First-principles data

- ZnBeO2 (I-42d), (110) surface, ending in O over ZnBe, from the bulk band edges: DFT (r2SCAN) ionization energy 6.63 eV
- tetragonal ordered CdGe0.5Si0.5P2(0 0 1) (I-4, tetragonal), outermost layer a half layer of P, subsurface CdGe, from the bulk band edges: DFT (r2SCAN) ionization energy 5.62 eV
- rhombohedral ordered Sr0.5Ca0.5F2(01-12) (R-3m, rhombohedral), outermost layer 2 F, subsurface SrCa, from the bulk band edges: hybrid DFT (HSE06) ionization energy 9.29 eV
- triclinic CaSn2O5(0 0 1) (P-1, triclinic), outermost layer O, subsurface O and Ca, from the bulk band edges: hybrid DFT (HSE06) ionization energy 8.04 eV
- MgHfO3 (R-3), (01-12) surface, ending in 2 O over MgHf, from the bulk band edges: hybrid DFT (HSE06) ionization energy 7.15 eV
- Sr4CaO5 (I4/m), (110) surface, ending in SrO over SrO, from the bulk band edges: hybrid DFT (HSE06) ionization energy 4.57 eV
- monoclinic Sr2FeTaO6(0 1 0) (P2_1/c, monoclinic), outermost layer a half layer of O, subsurface a half layer of O and Sr2FeTaO2, from the bulk band edges: hybrid DFT (HSE06) ionization energy 7.47 eV
- orthorhombic MgNb2S4(1 0 0) (Pnnm, orthorhombic), outermost layer 2 S, subsurface MgNb2, from the bulk band edges: DFT (r2SCAN) ionization energy 4.80 eV
- Ba4SrSn5O15 (P4/mmm), (001) surface, ending in BaO over SnO2, BaO, SnO2 and SrO, from the bulk band edges: hybrid DFT (HSE06) ionization energy 4.65 eV
- C8H8BF2LiN2O4 (P21/m), (110) surface, ending in H (out of COH) over 2 H (out of COH3), N (out of NF), C, F, C, CH (out of CH2), CH2, C, BO (out of BOF) and C, from the bulk band edges: hybrid DFT (HSE06) ionization energy 8.45 eV
- hexagonal Y3CuSnS7(10-10) (P6_3, hexagonal), outermost layer a half layer of Cu, subsurface S, from the bulk band edges: DFT (r2SCAN) ionization energy 5.99 eV
- monoclinic CH3NH3AsO2·H2O(0 0 1) (P2_1, monoclinic), outermost layer H, subsurface O, from the bulk band edges: hybrid DFT (HSE06) ionization energy 6.06 eV